Computed values

Task: estimate the r2SCAN+SOC result for La4Pd4ZnSn3 [Pm] (remark: doubtful: it includes the strain energy of another functional's geometry).
Answer: enthalpy of mixing ΔH_mix from the Pnma end members LaPdZn and LaPdSn 9.292 meV per atom